DFT results

Compound  System  Method  Remark  Reaction energy (each species adsorbed separately) [eV]
reaction MoCp(CO)(NO)* → MoCp(NO)* + CO* on Mo(321)  -  RPBE//rev-vdW-DF2  this method puts whole depositions too far uphill  0.39
hfac ligand loss on Ru(0001) (RuO(hfac)* → RuO* + hfac*)  hfac: hexafluoroacetylacetonate  r2SCAN+rVV10//rev-vdW-DF2  this method puts whole depositions too far uphill  0.18